- N₂H₄* dissociation into NH₂NH* + H* on the Ru(101̄5) surface at an acac coverage of 1.8 nm⁻², 1.69 nm² cell, acac: acetylacetonate: harmonic transition-state theory on rev-vdW-DF2 (remark: this method missed its lab check on clean surfaces' barriers; any barrier to entering the layer is left out) log10 of the reaction probability per collision from the gas (300 °C, if the layer doesn't block it) 0.0
- CH₃CH(CH₃)OH* → CH₃C(CH₃)OH* + H*, Rh(111), 2.5 Me-amd nm⁻² precoverage, 1.57 nm² cell, Me-amd: N,N'-dimethylacetamidinate: harmonic transition-state theory on rev-vdW-DF2 (remark: this method missed its lab check on clean surfaces' barriers; any barrier to entering the layer is left out; may be too fast, as any rise to the separated fragments isn't counted) log10 of the reaction probability per collision from the gas (300 °C, if the layer doesn't block it) -5.2
- H loss from SiH₃CH₃* to form SiH₂CH₃* and H* on the Si-terminated (111) facet of C54-type TiSi₂ already bearing 17.6 Ti adatoms per nm², 1.36 nm² cell: harmonic transition-state theory on rev-vdW-DF2 (remark: this method missed its lab check on clean surfaces' barriers; the program warned about an electronic state) log10 of the reaction probability per collision from the gas (300 °C) 0.0
- the reaction AlCl3* → AlCl2* + Cl* on Al/Sc-terminated Al3Sc(111) precovered with 2.5 acac per nm², 2.03 nm² cell, acac: acetylacetonate: harmonic transition-state theory on r2SCAN+rVV10//rev-vdW-DF2 (remark: the same calculation in rev-vdW-DF2 missed its lab check on clean surfaces' barriers; the barrier may be too high, as the path starts above the reactants' lowest state; may be too fast, as any rise to the separated fragments isn't counted) log10 of the reaction probability per collision from the gas (300 °C, if the layer doesn't block it) 0.0
- the reaction Ru(acac)3* → Ru(CH3C(O)CC(CH3)O)(acac)2* + H* on Al-terminated RuAl(100) precovered with 1.9 CH3CH(CH2)CH3 per nm², 1.61 nm² cell, acac: acetylacetonate: harmonic transition-state theory on RPBE//rev-vdW-DF2 (remark: any barrier to entering the layer is left out; may be too fast, as any rise to the separated fragments isn't counted) log10 of the reaction probability per collision from the gas (300 °C, if the layer doesn't block it) -28.6
- reaction Mo(PhMe)2* → Mo(PhMe)* + PhMe* on Mo(110) precovered with 1.1 PhMe per nm², 1.75 nm² cell: harmonic transition-state theory on RPBE//rev-vdW-DF2 (remark: the barrier may be far too high, as the path may not begin at the reactant's lowest pose; the path may rise further; any barrier to entering the layer is left out; only an estimate, as no saddle converged; may be too fast, as any rise to the separated fragments isn't counted) log10 of the reaction probability per collision from the gas (300 °C, if the layer doesn't block it) -16.6
- the reaction CH3OH* → CH3* + OH* on Ir(211) precovered with 12.8 F per nm², 1.09 nm² cell: harmonic transition-state theory on optB88-vdW//rev-vdW-DF2 (remark: the same calculation in rev-vdW-DF2 missed its lab check on clean surfaces' barriers; the barrier may be far too high, as the path may not begin at the reactant's lowest pose; any barrier to entering the layer is left out) log10 of the reaction probability per collision from the gas (300 °C, if the layer doesn't block it) -5.7
- reaction SiH2I2* → SiH2I* + I* on Ni-terminated δ-Ni2Si(100) (axes b < a < c) precovered with 5.7 I per nm², 1.05 nm² cell: harmonic transition-state theory on optB88-vdW//rev-vdW-DF2 (remark: the same calculation in rev-vdW-DF2 missed its lab check on clean surfaces' barriers; a lower path, on which other bonds change too, may exist) log10 of the reaction probability per collision from the gas (300 °C, if the layer doesn't block it) -4.9
- surface reaction SiH₃N(CH₃)₂(ads) → SiH₂N(CH₃)₂(ads) + H(ads) on Co/Si-terminated CoSi(100) initially covered with CO at 3.4 per nm², 1.17 nm² cell: harmonic transition-state theory on rev-vdW-DF2 (remark: this method missed its lab check on clean surfaces' barriers; may be too fast, as any rise to the separated fragments isn't counted) log10 of the reaction probability per collision from the gas (300 °C, if the layer doesn't block it) 0.0
- reaction Cu(hfac)(cod)* → Cu(cod)* + hfac* on Al-terminated θ-CuAl2(001) precovered with 13.7 H per nm², 1.83 nm² cell, cod: 1,5-cyclooctadiene, hfac: hexafluoroacetylacetonate: harmonic transition-state theory on RPBE//rev-vdW-DF2 (remark: the barrier may be too high, as the path starts above the reactants' lowest state; the saddle has no imaginary mode on a rigid slab; the surface itself rearranges; the layer rearranges into a higher form than its reference, and a lower one may exist; may include a further rebuilding of the surface; any barrier to entering the layer is left out; may be too fast, as any rise to the separated fragments isn't counted) log10 of the reaction probability per collision from the gas (300 °C, if the layer doesn't block it) -10.2
- reaction Ni(dmap)2* → Ni(CH3N(CH3)CH2C(CH3)O)(dmap)* + H* on Ni/Si-terminated NiSi(111) precovered with 2.6 N(CH3)2 per nm², 1.54 nm² cell, dmap: 1-dimethylamino-2-propoxide: harmonic transition-state theory on optB88-vdW//rev-vdW-DF2 (remark: the same calculation in rev-vdW-DF2 missed its lab check on clean surfaces' barriers; the layer rearranges into a higher form than its reference, and a lower one may exist; a lower path, on which other bonds change too, may exist; any barrier to entering the layer is left out; may be too fast, as any rise to the separated fragments isn't counted) log10 of the reaction probability per collision from the gas (300 °C, if the layer doesn't block it) 0.0
- Si₂H₆* dissociation into SiH₃SiH₂* and H* on Si-terminated NbSi₂(101̄2) with 9.1 preadsorbed Cl atoms per nm², 1.53 nm² cell: harmonic transition-state theory on r2SCAN+rVV10//rev-vdW-DF2 (remark: the same calculation in rev-vdW-DF2 missed its lab check on clean surfaces' barriers; the layer has a lower arrangement that the search missed; the surface itself rearranges; counts from the reactant's rearranged layer; the top may be too high, as its layer is in a higher form than the reactant's; the search may have missed a lower arrangement of the layer; may include a further rebuilding of the surface; the barrier may be far too high, as the top wasn't joined to the reactant; getting through the layer probably has a higher barrier; no saddle, as the path falls straight to the products) log10 of the reaction probability per collision from the gas (300 °C, if the layer doesn't block it) -11.2
- the reaction SiH2I2* → SiH2I* + I* on Ru/Si-terminated CsCl-type RuSi(110) precovered with 12.3 O per nm², 0.97 nm² cell: harmonic transition-state theory on RPBE//rev-vdW-DF2 (remark: the layer has a lower arrangement that the search missed; the surface itself rearranges; counts from the reactant's rearranged layer; the search may have missed a lower arrangement of the layer; may include a further rebuilding of the surface) log10 of the reaction probability per collision from the gas (300 °C, if the layer doesn't block it) -24.8